{"formula": "ordered Al0.75Ga0.25As", "sg": "Pm-3m", "xc": "PBE", "remark": "doubtful", "alloy formation enthalpy from the Fm-3m parent compounds AlAs and GaAs [meV per atom]": 3.117}